First-principles data

1. Ba9TeSe2 (C2/m): PBEsol average distance from Se to its 6 nearest neighbors 3.224 Å, average distance from Te to its 6 nearest neighbors 3.367 Å
2. orthorhombic SrAu2GaSn (No. 44): r2SCAN lowest zone-center optical phonon frequency (negative if imaginary) 38.40 1/cm
3. cubic TaNbMoNi (No. 216), keeping the TaNbMoRh lattice: HSE06 net spin moment 0.46 μ_B/atom
4. cubic Rh7Ga (No. 225), ε = +2.4% along [001], all other strain components zero: LDA electronic DOS in a window of about ±0.2 eV centered on the Fermi energy 1.125 states/eV per atom